compound; symmetry; case; theory; remark; result
CH2 adsorbed on CH-precovered Ir(111) with 7.8 CH per nm²; -; in-plane cell area 1.03 nm²; RPBE//rev-vdW-DF2; the same calculation in rev-vdW-DF2 missed its lab check on clean surfaces; formation energy (against CH4(g) and H2(g)) 1.49 eV
the Σ7 (111) twist grain boundary in fluorite CoSi2; -; -; r2SCAN + Landauer transport; this method missed its lab check on pure metals' clean boundaries; "specific resistance 1.96 fΩ m²; mean electron reflection probability 61.9 %; Landauer conductance per area 0.3149 ×10¹⁵ S/m²"
bare p(2×2) buckled-dimer (100) surface of silicon modified by adding 1.7 chlorine atoms per square nanometer; -; recoil ejection of SiCl from the surface, T = 0 K, supercell area 1.18 nm², outward normal recoil of the whole SiCl species, with its Si atom 1.93 Å deeper than the topmost atom and 3 Si–Si bonds to the surface; RPBE on r2SCAN geometries; the same calculation in r2SCAN missed its lab check on differences between elements' cohesive energies; frozen-atom removal energy (to take neutral SiCl far away with every atom frozen) 5.16 eV
chlorine interstitial (Cl_i) in amorphous In-Ga oxide with In:Ga = 3:1; -; at a site where it rests at charge -1 as a chloride ion, with Cl bonded to In at 2.54 Å, In at 2.60 Å, Ga at 2.61 Å, In at 2.91 Å, In at 2.96 Å, Fermi level at the conduction band minimum, against ½Cl2; HISS; "a learned potential made the glass; not checked against measurements; one site in one model"; formation energy (charge -1) -0.76 eV
gaseous SiCpCl3; -; name: trichloro(cyclopentadienyl)silane; ωB97M-V//ωB97X-D3(BJ); -; change in the cation's energy on relaxing from the neutral's geometry -0.32 eV
loss of F⁻ from ZrF4 on gas-phase electron attachment to leave neutral ZrF3; -; -; CCSD(T)//ωB97X-D3(BJ); not checked against measurements; thermochemical threshold energy at 0 K 3.41 eV
Ni3Al; Pm-3m; B trapped at a vacancy of Al, B next to 8 Ni; r²SCAN; run without spin, though r2SCAN would give the crystal moments; "shortest B-Ni distance 2.08 Å; distance of B from the nearest ideal Al site (a vacated one) 0.60 Å"
wurtzite AlN; P63mc; vacancy of Al next to a vacancy of N, in its lowest form at each charge; r²SCAN; not checked against measurements; "lowest principal value of the elastic dipole (positive if it expands the crystal) (charge 0) 6.8 eV; middle principal value of the elastic dipole (positive if it expands the crystal) (charge 0) 11.4 eV; highest principal value of the elastic dipole (positive if it expands the crystal) (charge 0) 14.2 eV"
SiCl4 adsorbed on bare Cu(110); -; coverage 0.93 per nm², intact; r2SCAN+rVV10; at best metastable, as a reacted form is lower in r2SCAN+rVV10; "shortest bond from adsorbate Cl to surface Cu 2.62 Å; largest change in Si-Cl bond length on adsorption 0.019 Å"
interstitial H2O (molecular or as 2 OH) in low-density amorphous InGaZnO4 (ρ = 5.24 g/cm³); -; at a site beside a void where it rests at charge 0 as two hydroxyls, with O bonded to Zn at 2.04 Å, In at 2.21 Å, Zn at 2.27 Å, and O bonded to Zn at 1.98 Å, In at 2.15 Å; HSE06; "a learned potential made the glass; not checked against measurements, and a related check on crystals missed; one site in one model"; energy as two hydroxyls less that as the whole molecule -0.48 eV
a Si dangling bond (backed by three Si) near the interface of HfO2 on Si(001); -; 0.6 Å into the Si from interface 1, the upper (001) face of Si against HfO2, total charge 0, reaction: Si-H → H in one of that atom's back bonds; r2SCAN + transition-state theory with a kT/h prefactor; "one path at one site in one model; the same calculation in HSE06 missed its lab check"; "log10 of the zero-point-corrected forward rate per second (at 125 °C) -4.3; log10 of the zero-point-corrected forward rate per second (at 400 °C) 3.0"
α-quartz silica; -; C–H complex (C_O–H_i), charge +1, atom: Si with 3 O at 1.59 to 1.61 Å and 1 C at 1.87 Å, 1.9 Å from the defect; r2SCAN ΔSCF; "such values missed their lab check; the frozen core may make Si's shifts 10 to 20% too large"; initial-state part of the Si 2p shift (relative to the perfect crystal) 1.08 eV
bare RuAl(110); -; "surface Al atom (bonded to 6 Ru and 2 Al, and to F of the adsorbate; 0.1 Å above the adsorbate-free surface's top heavy atom; one of 2 alike) beside intact adsorbed WF6, coverage 1.00 per nm²"; r2SCAN ΔSCF on r2SCAN+rVV10 geometries; "its lab check passed, but had no case like this; partly dissociated, with a bond stretched by over 18%; at best metastable, as a reacted form is lower"; "core-level Al 2p3/2 binding-energy shift (relative to the substrate's own line) 0.80 eV; initial-state part of the Al 2p3/2 shift (relative to the substrate's own line) 0.85 eV; final-state (screening) part of the Al 2p3/2 shift (relative to the substrate's own line) -0.05 eV"
beta-Si3N4; P63/m; Na on Si's site, with the pure elements as reservoirs; r2SCAN with HSE06 band edges; "not converged with the cell's size; an unsure finite-size correction; not checked against measurements"; "formation energy with Fermi level in mid gap 6.20 eV; most stable charge with Fermi level in mid gap -3 e"
the gas-phase ion-pair formation e⁻ + ScOBr → ScBr⁺ + O⁻ + e⁻; -; -; B2GP-PLYP-D3(BJ)//ωB97X-D3(BJ); not checked against measurements; thermochemical threshold energy at 0 K 12.34 eV
interstitial B at the (103)[010] symmetric tilt grain boundary in C11b WSi2; -; one solute atom per 1.00 nm²; RPBE; not checked against measurements; segregation energy from an interstitial site in bulk WSi2 (negative if bound) (most stable site) -1.88 eV
reaction cyclo[CH2CH2CHCHCH]* → CpH* + H* on Si-terminated hexagonal MoSi2(10-11); -; -; RPBE//rev-vdW-DF2; not checked against measurements; reaction energy (each species adsorbed separately) -0.33 eV
Al(CH3CH(CH2)CH3)F* → Al(CH3CH(CH2)CH3)* + F* on the Al-terminated γ-TiAl(110) surface; -; -; harmonic transition-state theory on RPBE//rev-vdW-DF2; -; "log10 of the forward rate constant in s⁻¹ (200 °C) 9.4; log10 of the forward rate constant in s⁻¹ (300 °C) 10.0; log10 of the forward rate constant in s⁻¹ (400 °C) 10.5; log10 of the backward rate constant in s⁻¹ (300 °C, per site at unit coverages) 12.6"
iridium monosilicide; Pnma, orthorhombic; randomly located iridium vacancy defects (V_Ir), 6.0 defects per 100 lattice sites, i.e. 12% of the Ir sublattice, static lattice, directionally averaged; r2SCAN + Kubo-Greenwood on PBEsol geometries; "not checked against measurements; over 15% unsure, as the sampled cells differ; the true value may be far higher, owing to localization; part may come from the host's own distortion"; "residual resistivity 305 μΩ cm; residual resistivity per defect concentration 51 μΩ cm per % of sites"
a-Ta2O5 slab with 4.7 surface OH per nm²; -; "reaction O-H* + Ru(EtCp)2 → O-Ru(EtCp)* + EtCpH (Ru(EtCp)2 = bis(ethylcyclopentadienyl)ruthenium) at a full inhibitor layer of (dimethylamino)trimethylsilane (bound by SiMe3(NMe2) + H* → SiC3H9* + C2H7N; 3.9 per nm²), A = 1.27 nm² per cell"; optB88-vdW//r2SCAN+rVV10; "not checked against measurements; from a constrained structure, not a true saddle; one patch of a glass that a learned potential made; the slab has a lower form"; "transition-state energy (relative to the separated reactants) 5.74 eV; shift of the transition-state energy by the inhibitor (inhibited less uninhibited surface, each at its best site) 5.90 eV"
the aqueous oxidation of the Ge-Te bond of GeH2(OH)-TeGeH3 (a cluster model of GeTe) by H2O2; -; 3 further explicit waters, etchant at 1 mol/L, multistep oxidation; ωB97M-V/SMD//B3LYP-D4; this method missed its lab check; "Gibbs energy of the fourth intermediate relative to the separated reactants (with the bond whole after the oxidant has split, 25 °C) -140.2 kJ/mol; Gibbs energy of the fifth transition state relative to the separated reactants (Ge-O forms, Ge-Te breaks and Te-O breaks, 25 °C) -116.2 kJ/mol; Gibbs energy of the product complex relative to the separated reactants (25 °C) -220.2 kJ/mol"
adsorbed BH2N(C(CH3)(NCH(CH3)2))(CH(CH3)2) on cobalt (0001); -; -; detailed balance with unit sticking on optB88-vdW//rev-vdW-DF2; the same calculation in rev-vdW-DF2 missed its lab check on binding energies; "log10 of the desorption rate constant in s⁻¹ (200 °C) -3.7; log10 of the desorption rate constant in s⁻¹ (300 °C) 0.5; log10 of the desorption rate constant in s⁻¹ (400 °C) 3.4"
a-In-Zn-O (cation ratio In:Zn = 5:1); -; "O atom (bonded to 3 In and 1 Zn; 3.88 Å from the defect) at an O vacancy (charge +2; the missing O was bonded to 4 In and 1 Zn; nearest metals Zn at 2.2 Å, In at 2.5 Å, In at 2.6 Å, In at 2.7 Å and In at 2.8 Å)"; LAK on r2SCAN geometries; "such values missed their lab check; a learned potential made the glass"; quadrupole coupling C_Q of ¹⁷O -1.80 MHz
freestanding (100)-oriented monoclinic ZrO2 (P21/c) thin film with a thickness of 6 cation layers; -; 1 O per face in a 28 Å² surface unit cell, each replaced with 2 Cl; r2SCAN+rVV10; not checked against measurements; "surface stress along the cell's 5.23 Å edge (positive if tensile) -1.34 N/m; surface stress perpendicular to the cell's 5.23 Å edge (positive if tensile) -0.86 N/m; magnitude of the shear surface stress along the cell's 5.23 Å edge 0.01 N/m"
clean NiAl(110) surface; -; "surface Ni atom (bonded to 6 Al and 4 Ni, and to I of the adsorbate; 0.1 Å below the adsorbate-free surface's top heavy atom; one of 2 alike) beside reacted HI (split into I (on Al and Ni) and H (on Ni)), adsorbed at a surface density of 1.08 × 10¹⁴ per cm²"; RPBE ΔSCF on r2SCAN+rVV10 geometries; "its lab check passed, but had no case like this; other products may be lower"; "core-level Ni 2p3/2 binding energy (from the Fermi level, calibrated to one measured line) 852.61 eV; core-level Ni 2p3/2 binding-energy shift (relative to the substrate's own line) -0.26 eV"
a-HfO2 slab with 6.7 surface OH per nm²; -; "reaction O-H* + HfCp(NMe2)3 → O-Hf(C5H5)(NMe2)2* + HNMe2 (HfCp(NMe2)3 = (cyclopentadienyl)tris(dimethylamido)hafnium) at a full inhibitor layer of HCOOH (bound by HCOOH + OH* → CHO2* + H2O; 6.7 per nm²), less one molecule per cell,, A = 1.19 nm² per cell"; rev-vdW-DF2//r2SCAN+rVV10; "not checked against measurements; a lower path may exist; a surface atom is drawn up, over an unknown barrier; one patch of a glass that a learned potential made; other bonds change too; the top may be a constrained point on the way into the layer"; "transition-state energy (relative to the separated reactants) 1.24 eV; shift of the transition-state energy by the inhibitor (inhibited less uninhibited surface, each at its best site) 2.64 eV"
the gas-phase reaction SiMe3(NEtMe) → SiHMe3 + MeN=CHMe; -; -; r2SCAN-D4//PBE0-D3(BJ); not checked against measurements; activation enthalpy at 298 K (one step) 303.7 kJ/mol
surface reaction cyclo[C(CH)CHCHCHCH](ads) → cyclo[C(C)CHCHCHCH](ads) + H(ads) on Rh(211); -; -; non-spin-polarized r2SCAN+rVV10//rev-vdW-DF2 in VASP; "the same calculation in rev-vdW-DF2 missed its lab check; these minima needn't be the lowest"; "forward barrier from the local minimum just before the transition state 0.205 eV; reverse barrier from the local minimum just after the transition state 0.577 eV"
gas-phase reaction YCp3(thf) → YCp3 + THF; -; thf: tetrahydrofuran; ωB97M(2)//PBE0-D3(BJ); not checked against measurements; bond dissociation enthalpy at 298 K 67.5 kJ/mol
gaseous YCl3(CO)⁺; -; doublet, cation of: carbonyltrichloroyttrium; ωB97X-D3(BJ); -; "highest Hirshfeld spin population on one Cl atom 0.50; Hirshfeld spin population on the carbonyl ligand 0.00"
Rh⁺ + O2CH⁻ ion-pair channel in electron collisions with gas-phase Rh(O2CH); -; -; CCSD(T)//ωB97X-D3(BJ); "not checked against measurements; an atom's spin-orbit lowering may be too small"; thermochemical threshold energy at 0 K 7.69 eV
N_O in amorphous In-Ga-Zn-O (In:Ga:Zn = 2:3:1); -; averaged over sites; HISS; "a learned potential made the glass; not checked against measurements, and a related check on crystals missed; a single hole may be bound too weakly"; "transition level below conduction band (+1/0) 1.44 eV; transition level below conduction band (0/-1) 1.47 eV; transition level above valence band (+1/0) 2.16 eV; transition level above valence band (0/-1) 2.12 eV"